crystal; case; functional; γ_surf [J/m^2]
α-La₃Al₁₁; (100) slab, La₃Al₁₁-terminated, with La₃Al₁₁ beneath; r2SCAN; 1.03